Computed values

We ran r²SCAN on Ag2InGaF6 (C2/m) (on the lattice of Ag2AuGaF6) and found that its lowest optical-branch frequency at the BZ center (negative for an imaginary mode) is -30.21 1/cm.